transition-state theory on HSE06-D3(BJ)//r²SCAN+rVV10 run on Si(100)-(2×1), with one F on each dimer atom, etch step Cl2(g) → Cl (on a further Si) + Cl (on a further Si), with the surface's Si-Si parted (the first reaction of Cl2 near the Si-Si back bond of (*Si)SiF3; once the site has reacted with 2 F2), 1.18 nm² cell (remark: r2SCAN+rVV10 missed its lab check on barriers; a lower path may exist; another bond may react more easily) finished: common logarithm of the rate in s⁻¹ per empty site for crossing the barrier from the gas at 1 Torr and 25 °C = -5.1, common logarithm of the rate in s⁻¹ per empty site for crossing the barrier from the gas at 1 Torr and 250 °C = -1.9, common logarithm of the rate in s⁻¹ per empty site for crossing the barrier from the gas at 1 Torr and 600 °C = 0.0, log base 10 of the per-second reaction rate constant of the adsorbed species at 25 °C = 1.2, log base 10 of the per-second reaction rate constant of the adsorbed species at 250 °C = 5.7